Nb-Mo-Al compound Nb2MoAl in #40, at the lattice parameters of W2MoAl by hybrid DFT (HSE06) -> calculated band-gap energy 0.00 eV
Hf2WSb in P4/mmm by PET-OMat-S (machine-learned potential) -> elastic tensor component C44 48.75 GPa, Poisson's ratio (Hill) 0.333, speed of sound (longitudinal, polycrystalline) 3.891 km s⁻¹, polycrystalline transverse sound velocity 1.946 km s⁻¹, Θ_D (elastic) 239.2 K
molybdenum iridium silicide MoIrSi in #74 by HISS -> V/N 13.8 Å³ per atom
CsK3Cu3Ag in Pmm2 by PET-OMAD-S (machine-learned potential) -> VRH shear modulus G 5.54 GPa, modulus of elasticity (Hill average) 14.49 GPa, max. Γ phonon freq. (computed cell) 246.2 cm-1, ΔE_mix vs. Pmm2 Cs4Cu3Ag and Pmm2 K4Cu3Ag 6.785 meV atom⁻¹, Poisson's ratio (Hill) 0.308, speed of sound (longitudinal, polycrystalline) 2.419 km s⁻¹
ordered ZnS0.25Se0.75 in #115 by PET-MAD-S 1.6 (machine-learned potential) -> V/N 21.9 Å³ per atom
AcScTeO6 in #149, +2% [0001] uniaxial strain by hybrid DFT (HSE06) -> lattice constant a 5.336 Å, cell parameter along the c axis 5.410 Å, theoretical density 6.170 g/cm³, mean distance to the closest neighbouring atom 2.014 Å, shortest center-to-vertex distance in the Ac coordination polyhedron 2.558 Å, d_max from Ac to its first coordination shell 2.558 Å
Mn-Fe-Ni compound Mn4Fe3Ni in #42 by DFT (PBEsol) -> V/N 10.1 Å³ per atom
Mg-Sc-Cu compound Mg3Sc4Cu in #123 by DFT (r2SCAN) -> ΔH_f -0.10 eV/atom
Pd3Cu2Ge in Cmmm by MACE-MPA-0 (machine-learned potential) (remark: without LO-TO splitting) -> highest-frequency Γ mode without LO–TO splitting 203 cm-1
magnesium beryllium selenide MgBeSe2 in #26 by DFT (PBEsol) -> Tr(κ_L)/3 at 300 K 15.89 W/m-K, lattice thermal conductivity (κ_xx + κ_yy + κ_zz)/3 at 300 K with one isotope per element 17.26 W/m-K
In2Al3As4Sb in #160 by DFT (PBEsol) (remark: doubtful: the gap is so narrow that the bands may be inverted) -> CBM effective mass 0.04 m_0
AgAlSiS4 in I-4, +1% biaxial strain in the (001) plane, other dimensions held by DFT (r2SCAN) -> mean distance to the closest neighbouring atom 2.218 Å, shortest center-to-vertex distance in the Si coordination polyhedron 2.137 Å, d_max from Si to its first coordination shell 2.137 Å
ruthenium oxide Ru2O3 in #15 by DFT (LDA) -> V/N 10.1 Å³ per atom
copper mercury tin sulfide Cu2HgSnS4 in #121, +1% [110] uniaxial strain by DFT (r2SCAN) -> strain energy E_s 0.488 meV atom⁻¹, σ (uniaxial, tension positive) 0.739 GPa
RbK3Na2As2 in P3m1 by TPSS (remark: doubtful: the gap is so narrow that the bands may be inverted) -> hole effective mass (harmonic mean over directions) 0.854 m_0
zinc-blende SiGe in F-43m, +3.6% uniaxial strain along [001], other dimensions held by PET-OMAD-S (machine-learned potential) -> lowest zone-center optical phonon frequency (negative if imaginary) 386.9 cm-1
tantalum titanium nitride Ta2TiN3 in #8 by DFT (PBEsol) -> ΔH_f -1.42 eV/atom
V-Ir-Mn compound VIrMn in #194 by SevenNet-0 (machine-learned potential) -> V/N 12.8 Å³ per atom
NbW in Pm-3m by hybrid DFT (HSE06) -> calculated band-gap energy 0.00 eV
AgAu5TaNbS8 in #115 by hybrid DFT (HSE06) -> calculated band-gap energy 1.55 eV
W-Ti compound W3Ti in #25 by DFT (PBEsol) -> electron-phonon coupling parameter 0.510, electron mean free path (EMFP) at 300 K 2.957 nm
tantalum nickel silicide TaNi2Si3 in #115 by DFT (PBEsol) -> density of states within about 0.2 eV of the Fermi energy 0.485 states/eV per atom, VRH shear modulus G 67.57 GPa, modulus of elasticity (Hill average) 178.6 GPa, elastic tensor component C11 272.7 GPa, elastic tensor component C12 69.12 GPa, elastic tensor component C13 138.0 GPa
ZnSiO3 in #155 by rigid-ion Morse (force field) -> VRH shear modulus G 73.44 GPa, modulus of elasticity (Hill average) 198.2 GPa, elastic tensor component C11 344.4 GPa, elastic tensor component C12 187.5 GPa, elastic tensor component C13 110.2 GPa, elastic tensor component C33 472.9 GPa
barium strontium tin carbide BaSr2SnC in #123 by hybrid DFT (HSE06) -> ΔH_f 0.05 eV/atom
LiLa2CuO2Se2 in #115 by DFT (PBEsol) -> calculated smallest valence-to-conduction band gap at the same k-point 1.867 eV
Sr-Rh-Ga compound SrRhGa6 in #123 by PET-MAD-S 1.6 (machine-learned potential) -> VRH shear modulus G 32.99 GPa, modulus of elasticity (Hill average) 85.94 GPa, elastic tensor component C11 127.9 GPa, elastic tensor component C12 31.48 GPa, elastic tensor component C13 55.88 GPa, elastic tensor component C33 110.3 GPa
NaRuF6 in P312 by DFT (r2SCAN) -> magnetic moment 0.38 μ_B/atom
ordered Sn0.1Ge0.3Si0.6 in #44 by PET-OMAD-S (machine-learned potential) -> lowest zone-center optical phonon frequency (negative if imaginary) 48.32 cm-1
Rh-Sn compound Rh5Sn in #155 by MACE-MPA-0 (machine-learned potential) (remark: without LO-TO splitting) -> highest-frequency Γ mode without LO–TO splitting 207 cm-1
silver tantalum telluride Ag3TaTe4 in #215 by PET-OMat-S (machine-learned potential) -> ΔH_f -0.25 eV/atom
MoZr3STe7 in #156 by r²SCAN+rVV10 -> lowest zone-center optical phonon frequency (negative if imaginary) 17.11 cm-1
Mn2AlPb in I4mm by HSE12s -> density of states within about 0.2 eV of the Fermi energy 0.352 states/eV per atom, average Fermi velocity 3.967 10⁵ m/s